{"compound": "Pca2_1 Hf0.5Zr0.5O2 (011) slab in vacuum (8 cation layers)", "system": "c as the polar axis, Hf layers alternating with Zr layers, each surface carrying 4 adsorbed H2O per 37 Å²", "method": "one-shot HSE06 on r²SCAN+rVV10 orbitals and geometries", "remark": "the same calculation in r2SCAN+rVV10 missed its lab check; includes the effect of the field from its faces' net charge; the bare film is only metastable", "energy change from the bare film (per H2O taken up, negative if favorable) [eV]": -1.077}
{"compound": "Pca2_1 HfO2 (011) slab in vacuum (8 cation layers)", "system": "polar axis [001], HF-covered surfaces (3 HF/37 Å² each)", "method": "PBEsol on r²SCAN+rVV10 geometries", "remark": "not checked against measurements; includes the effect of the field from its faces' net charge; the bare film is only metastable", "energy change from the bare film (per HF taken up, negative if favorable) [eV]": -1.896}